Computed values

| formula | symmetry | system | theory | remark | energy relative to the rock-salt phase [meV per atom] |
|---|---|---|---|---|---|
| TiN (titanium nitride) | P63/mmc, no. 194 | starting from the P63/mmc structure | HSE06 | doubtful: it includes the strain energy of another functional's geometry | 129.6 |
| SrO | P63/mmc | started as P63/mmc | PBEsol | - | 73.87 |